Computed values

monoclinic FeCo3B4 (Pm), [001] axis strained uniaxially by +0.5% by GGA-PBE -> net magnetization 0.1 μB/atom